Simulation summary

AlCd2LiSe4 (I-4) by WC -> calculated minimum vertical band gap 1.562 eV
AuSiAs (R3m), under uniaxial strain of -1.5% in the [11-20] direction by DD-RSH-CAM -> calculated minimum vertical band gap 1.901 eV
CdScCsCl6 (P312) by DD-r2SCANH -> calculated minimum vertical band gap 7.469 eV
1T-hafnium disulphide (P-3m1), under 1 GPa by HSE06+D3(BJ) -> calculated minimum vertical band gap 2.603 eV
AlGaIn3N5 (R3m), +1.5% (10-10) biaxial strain by HSE06 hybrid DFT -> calculated minimum vertical band gap 1.127 eV, strain-induced change in total energy 5.696 meV per atom, mean in-plane normal stress in the tension-positive convention 4.431 GPa
Li5PS (P4/mmm), [001] axis strained by +1.6%, remaining dimensions unchanged by DFT-LDA -> calculated minimum vertical band gap 2.002 eV
Cd2Pb4Se5Te (P-3m1), -0.75% (0001) biaxial strain by HSE06 hybrid DFT -> calculated minimum vertical band gap 0.907 eV, strain-induced change in total energy 0.832 meV per atom, mean in-plane normal stress in the tension-positive convention -0.637 GPa
ordered AlP0.2As0.8 (Imm2) by HISS+SOC -> calculated minimum vertical band gap 2.355 eV, mh* (harmonic average over directions) 0.285 mₑ